Computed values

Formula, System, Functional, Remark, E_seg relative to a substitutional site in bulk CuAl2 (negative if bound) [eV]
W substituting for Cu at the (101)[010] symmetric tilt grain boundary in θ-CuAl2, "substituting for Cu on the boundary plane, one solute atom per 0.92 nm²", DFT (r2SCAN), not checked against measurements; a lower structure of the clean boundary exists, -0.13